{"compound": "In8SnPb", "space_group": "C2/m, #12", "method": "r²SCAN", "density of states within about 0.2 eV of the Fermi level [states/eV per atom]": 0.420}
{"compound": "LaNi3Ag2", "space_group": "Cmmm, #65", "method": "SG4", "density of states within about 0.2 eV of the Fermi level [states/eV per atom]": 0.635}
{"compound": "TiSnTaSe6", "space_group": "P3m1, #156", "system": "+2% (10-10) biaxial strain, out-of-plane dimension fixed", "method": "rVV10", "density of states within about 0.2 eV of the Fermi level [states/eV per atom]": 0.399, "energy relative to the unstrained cell [meV/atom]": 5.169, "mean in-plane stress, positive in tension [GPa]": 1.588}
{"compound": "Sr2CoCu", "space_group": "R3m, #160", "method": "HSE", "density of states within about 0.2 eV of the Fermi level [states/eV per atom]": 0.584, "spin polarisation near the Fermi level [%]": -38.90, "largest spin moment on one atom [μB]": 2.214}
{"compound": "RuIr", "space_group": "Pmma, #51", "method": "r2SCAN+rVV10", "density of states within about 0.2 eV of the Fermi level [states/eV per atom]": 0.880, "mean Fermi velocity [10⁵ m/s]": 5.232}
{"compound": "Ga3AsSe3Te3", "space_group": "R3m, #160", "method": "r2SCAN+D3(BJ)", "density of states within about 0.2 eV of the Fermi level [states/eV per atom]": 0.202}
{"compound": "SrPtGe3", "space_group": "I4mm, #107", "system": "uniaxial [001] strain of +1.2%", "method": "WC", "density of states within about 0.2 eV of the Fermi level [states/eV per atom]": 0.328, "energy relative to the unstrained cell [meV/atom]": 0.791, "uniaxial stress, positive in tension [GPa]": 1.045}
{"compound": "VRu2Cd", "space_group": "Fm-3m, #225", "system": "external pressure of 10 GPa", "method": "HISS+SOC", "density of states within about 0.2 eV of the Fermi level [states/eV per atom]": 0.645, "mean Fermi velocity [10⁵ m/s]": 3.988}